formula & space group & case & functional & remark & result \\
\hline
Pb$_4$SnS$_3$Se$_2$ & I4/mmm & (110) in-plane biaxial strain of +1.2% & PBEsol & - & strain-induced change in total energy 3.346 meV per atom; mean biaxial stress (tension positive) 1.670 GPa \\
aluminum gallium niobium oxide (AlGaNb$_2$O$_8$) & Cm & +1% [001] uniaxial strain, lateral dimensions fixed & r2SCAN & - & strain-induced change in total energy 1.036 meV per atom; uniaxial stress (+ tensile, − compressive) 3.103 GPa \\
stannite Cu$_2$HgGeS$_4$ & I-42m & +2% equibiaxial strain in (100), other strain components zero & PBEsol & - & strain-induced change in total energy 7.421 meV per atom; mean biaxial stress (tension positive) 3.050 GPa \\
chromium vanadium zirconium nitride (CrVZrN$_3$) & P3m1 & +1.5% equibiaxial strain in (0001), other strain components zero & PBEsol & - & strain-induced change in total energy 7.937 meV per atom; mean biaxial stress (tension positive) 9.092 GPa \\
yttrium chromium silicide (YCr$_2$Si$_2$) & I4/mmm & (001) in-plane biaxial strain of +1% & PET-OMat-S (machine-learned potential) & - & strain-induced change in total energy 1.290 meV per atom; mean biaxial stress (tension positive) 1.278 GPa \\
beta-UCdO$_4$ & - & +2.4% [001] uniaxial strain & BEEF-vdW & - & strain-induced change in total energy 5.631 meV per atom; uniaxial stress (+ tensile, − compressive) 4.978 GPa \\
Zr3Pd5 & P4/mmm & +1.5% uniaxial strain along [110] & PET-OMat-S (machine-learned potential) & - & strain-induced change in total energy 2.387 meV per atom; uniaxial stress (+ tensile, − compressive) 2.862 GPa \\
ZnSnBi$_2$ intermetallic & Pmmn & -2% [001] uniaxial strain & MACE-MPA-0 (machine-learned potential) & - & strain-induced change in total energy 0.893 meV per atom; uniaxial stress (+ tensile, − compressive) -0.498 GPa \\
C15 ZrCo$_2$ & - & +1.5% equibiaxial strain in (001), other strain components zero & MACE-MPA-0 (machine-learned potential) & - & strain-induced change in total energy 6.691 meV per atom; mean biaxial stress (tension positive) 4.963 GPa \\
PbGeTe$_6$ & P4/mmm & +2.4% equibiaxial strain in (110), other strain components zero & PBEsol & doubtful & strain-induced change in total energy 11.33 meV per atom \\
MnCu$_4$Al$_5$ intermetallic & P4/mmm & (100) in-plane biaxial strain of -2.25% & PBEsol & doubtful & strain-induced change in total energy 5.712 meV per atom \\
LiAgAl$_2$Sn$_2$Se$_8$ & Imm2 & +0.5% [001] uniaxial strain & PBEsol & - & strain-induced change in total energy 0.058 meV per atom; uniaxial stress (+ tensile, − compressive) 0.174 GPa \\
ZrGeO$_4$ & P4/nbm & (001) in-plane biaxial strain of +2% & r2SCAN+D3(BJ) & - & strain-induced change in total energy 11.24 meV per atom; mean biaxial stress (tension positive) 8.514 GPa \\
yttrium gold oxide (YAuO$_2$) & P6$_3$/mmc & +1.5% [11-20] uniaxial strain & PBEsol & - & strain-induced change in total energy 1.377 meV per atom; uniaxial stress (+ tensile, − compressive) 1.974 GPa \\
titanium tungsten aluminum carbide (TiW$_2$AlC$_2$) & P6$_3$/mmc & (0001) in-plane biaxial strain of +1.5% & SevenNet-l3i5 (machine-learned potential) & - & strain-induced change in total energy 5.186 meV per atom; mean biaxial stress (tension positive) 4.429 GPa \\
Fe3As2O8 & P-1 & +2% biaxial strain in the (001) plane, other dimensions held & PBEsol & doubtful: two programs disagree under PBEsol & strain-induced change in total energy 6.641 meV per atom \\